First-principles data

[r2SCAN+rVV10] an O vacancy near the interface of amorphous Al2O3 on SnO(001), 4.9 Å into the amorphous Al2O3 from interface 2, at a site bonded to 3 Al (remark: one site in one model; one charge is only metastable; a lower structure may be missing; the same calculation in HSE06 missed its lab check): transition level above valence band of SnO (+2/+1) = 0.52 eV, transition level above valence band of SnO (+2/0) = 0.03 eV